Compound & Symmetry & System & experimental value & Theory & Remark & Result \\
\hline
Bi$_{14}$MoO$_{24}$ & P1 & - & - & HSE06 & - & ΔE$_{f}$ -1.22 eV/atom \\
NaBeAs & P63/mmc & - & - & derived from AMSET without the carriers' screening of phonons (r²SCAN's bands fitted to HSE06's, with spin-orbit coupling), and from the phonons' Boltzmann equation (r²SCAN+rVV10) & - & ZT_max (p-type, T = 900 K, κ$_{ph}$ scaled from 300 K) 0.484 \\
TiGe2O6 & P42/mnm & - & - & r²SCAN & - & ρ 5.50 g/cc; formation energy with respect to competing phases 34 meV per atom; cohesion energy 5.56 eV/atom \\
Zr$_{2}$SnC MAX phase & - & - & linear thermal expansion coefficient 8.3 10⁻⁶/K (211 MAX phase, polycrystal, dilatometry) & r²SCAN, quasi-harmonic to first order & - & average linear CTE at room temperature (r2SCAN) 7.7 ppm/°C; average linear thermal expansion coefficient from 300 to 1000 K calculated with r2SCAN 8.5 ppm/°C; r2SCAN-calculated mean Grüneisen constant at room temperature 1.56; (∂P/∂T)_V at room temperature (r2SCAN) 3.10 MPa/K \\
Li$_{2}$Pd$_{2}$Ge & R-3m & - & - & r²SCAN & - & current spin polarisation (positive for majority spin) 0.00 %; smallest unscreened plasma frequency for any polarisation direction 5.22 eV; largest principal value of the plasma frequency tensor 6.95 eV; ρλ product 10.7 10⁻¹⁶ Ω m²; ρλ along the best axis 9.5 10⁻¹⁶ Ω m²; ρλ figure of merit along the least favorable axis 14.4 10⁻¹⁶ Ω m² \\
ScHf4N5 & R-3m & - & - & r²SCAN, with independent particles & - & imaginary refractive index k of the film at 365 nm 0.52; film refractive index at 365 nm 1.25 \\
Cu$_{2}$InGaSeS$_{3}$ & P1 & - & - & r²SCAN & - & cell volume per atom 20.6 A^3/atom \\
CrThN$_{2}$ & P4/nmm & - & - & r²SCAN & - & ρ 9.71 g/cc; formation energy with respect to competing phases 316 meV per atom; cohesion energy 5.86 eV/atom; Fermi-level density of states 0.21 per eV per atom \\
4H-SnS$_{2}$ & P6$_{3}$mc & temperature: 300, mass of: Sn, mass: 207.2 & - & Boltzmann equation in r²SCAN+rVV10, with Sn's mass set to 207.2 & - & Tr(κ$_{ph}$)/3 at room temperature from the phonon Boltzmann equation at the r2SCAN level, with one atomic species assigned a different mass 10.25 W m-1 K-1; largest principal value of the r2SCAN BTE lattice thermal conductivity tensor at room temperature with the mass of one element artificially altered 14.59 W m-1 K-1; lowest directional κ$_{L}$ at room temperature (r2SCAN, phonon BTE, mass of one element altered) 1.58 W m-1 K-1; lattice thermal conductivity anisotropy κ$_{max}$/κ$_{min}$ at room temperature with one element's mass changed (BTE, r2SCAN) 9.22; isotopically pure average lattice thermal conductivity at room temperature (r2SCAN, BTE, one element's mass changed) 10.66 W m-1 K-1; mean relative phonon linewidth at room temperature (BTE, r2SCAN, one element's mass changed) 1.86 % \\
MgZn2Te3 & Cc & - & - & strained cells' levels (r²SCAN, without spin-orbit coupling) & - & electron deformation potential 5.9 eV \\
Pb$_{3}$TiO$_{5}$ & P2$_{1}$ & - & - & G0W0 from r²SCAN, with spin-orbit coupling where it matters, averaged at 300 K, over all directions & - & mean G₀W₀ electron effective mass 1.283 m0 \\
Na$_{2}$CuAs & Cmcm & - & - & r²SCAN+rVV10 & - & shear modulus of elasticity 22 GPa; elastic modulus (E) 55 GPa \\
Mo2C & Pbcn & (121) surface & Mo2C (phase not stated): work function 4.74 eV & r²SCAN & - & vacuum work function 4.65 eV \\
wurtzite GaN & P63mc & - & - & r²SCAN & - & calculated Kane parameter E$_{p}$ for the transition across the lowest direct bandgap 11.46 eV \\
CdZn$_{4}$O$_{5}$ & I-4m2 & (101) surface plane & - & r²SCAN & may be polar & E$_{surf}$ 1.20 J/m² \\
Sc$_{3}$IrAl$_{3}$Ge$_{2}$ & P-62m & - & - & r²SCAN & - & compression modulus 115 GPa \\